Simulation summary

Task: estimate the PBEsol result for Sc3Ga2AlN6 (space group Cm) (at 12 GPa).
Answer: theoretical direct gap E_g,dir 2.081 eV

Task: estimate the vdW-DF-C09 result for triclinic NaBH8O7 (space group P-1) (+1% biaxial strain parallel to (001)).
Answer: theoretical direct gap E_g,dir 3.882 eV

Task: estimate the GLLB-SC result for tetragonal tin(IV) oxide (space group P4_2/nmc).
Answer: theoretical direct gap E_g,dir 2.877 eV
Measurements on SnO2 (P42/mnm) find a band gap of 3.6 eV (bulk).

Q: What does HSE06 give for rhombohedral barium metatitanate?
A: The theoretical direct gap E_g,dir is 4.485 eV.
Experiment gives BaTiO3 (tetragonal, P4mm) a smallest direct gap of 3.13 eV (single crystal, 298 K, from k^2 extrapolation, optical absorption edge).